First-principles data

FeNi₃ (space group P6₃/mmc) by optB86b-vdW+SOC → density of states within about 0.2 eV of the Fermi level 0.846 states/eV per atom, largest spin moment on one atom 2.780 μB, largest orbital moment on one atom, in size 0.055 μB [experimental value: FeNi3 (Cu3Au type, Pm-3m): ordered moment 2.99 μB (for Fe, ordered state)]
Sn₆CuAu₅(112̄0) surface (space group P3̄1m), 3.7 Å film by PBEsol → density of states within about 0.2 eV of the Fermi level 0.467 states/eV per atom
ZnV₄C₂S (space group P6̄m2) by LDA → density of states within about 0.2 eV of the Fermi level 0.692 states/eV per atom
Ag₃Au₂, slab cut parallel to the (0001) plane, about 12 Å thick ({111} on the underlying cubic axes), with Cu for the outermost Ag by r²SCAN → density of states within about 0.2 eV of the Fermi level 0.295 states/eV per atom
InPd₃(311) surface (space group Pm3̄m), 7.2 Å film by vdW-DF-C09 → density of states within about 0.2 eV of the Fermi level 0.768 states/eV per atom
SnAu₂Sb(112̄0) surface (space group R3̄m), 8.1 Å film by PBEsol → density of states within about 0.2 eV of the Fermi level 0.521 states/eV per atom
In₅PtY₃(101̄0) surface (space group P6̄2m), 12.8 Å film by LDA → density of states within about 0.2 eV of the Fermi level 0.540 states/eV per atom
Fe(001) surface (space group Fm3̄m), 3.4 Å film by PBEsol → density of states within about 0.2 eV of the Fermi level 0.878 states/eV per atom, spin polarisation near the Fermi level -39.73 %
Sn₂TiS₆ (space group P3̄1m) by LDA (remark: doubtful: it relaxed to a cell whose proportions differ from the given one's by over 8%) → density of states within about 0.2 eV of the Fermi level 0.267 states/eV per atom
Nb₆CN₂, slab cut parallel to the (101̄0) plane, about 9 Å thick (on the ordered crystal's own axes), with Ta for the outermost Nb by r²SCAN → density of states within about 0.2 eV of the Fermi level 0.624 states/eV per atom
Ni₂RhIr(100) surface (space group I4̄m2), 7.2 Å film by r2SCAN+rVV10 → density of states within about 0.2 eV of the Fermi level 1.518 states/eV per atom
Ti₅Te₄(110) surface (space group I4/m), 21.4 Å film by HISS → density of states within about 0.2 eV of the Fermi level 0.511 states/eV per atom
ZnRhSc₂(110) surface (space group Fm3̄m), 4.6 Å film by r2SCAN+rVV10 → density of states within about 0.2 eV of the Fermi level 1.013 states/eV per atom
AlZn₅Ag₄(110) surface (space group P4/mmm), 3.9 Å film by PBEsol (remark: doubtful) → density of states within about 0.2 eV of the Fermi level 0.300 states/eV per atom
Ti2NbRu6Al3 (space group P-3m1), (10-10) surface, 11.1 Å film by optPBE-vdW → density of states within about 0.2 eV of the Fermi level 0.462 states/eV per atom
Sc₂SiS, slab cut parallel to the (112̄0) plane, about 7 Å thick ({110} on the underlying cubic axes), with Ga for the outermost Sc by r²SCAN → density of states within about 0.2 eV of the Fermi level 0.296 states/eV per atom
Ba2AuN2 (space group C2/c) by vdW-DF3-opt1 → density of states within about 0.2 eV of the Fermi level 0.621 states/eV per atom
GaInAsSb(110) surface (space group P4mm), 16.1 Å film by r2SCAN+SOC → density of states within about 0.2 eV of the Fermi level 0.279 states/eV per atom
PtAu3 (space group I4/mmm), (100) surface, 6.2 Å film by r²SCAN → density of states within about 0.2 eV of the Fermi level 0.418 states/eV per atom
Sc3RuRh2Ga3 (space group P-62m), (10-10) surface, 18.9 Å film by r2SCAN+SOC → density of states within about 0.2 eV of the Fermi level 0.601 states/eV per atom
ZrAuGa (space group P63mc), (11-20) surface, 8.7 Å film by r²SCAN → density of states within about 0.2 eV of the Fermi level 0.724 states/eV per atom
In₂Cu₂Sb(100) surface (space group C2/m), 4.3 Å film by TASK → density of states within about 0.2 eV of the Fermi level 0.650 states/eV per atom
Rh₃Nb₂Mg(110) surface (space group P4/mmm), 4.1 Å film by HISS (remark: doubtful) → density of states within about 0.2 eV of the Fermi level 0.559 states/eV per atom
TiWTa₂C₄, slab cut parallel to the (100) plane, about 9 Å thick, with V for the outermost Ti by MS-B86bl → density of states within about 0.2 eV of the Fermi level 0.411 states/eV per atom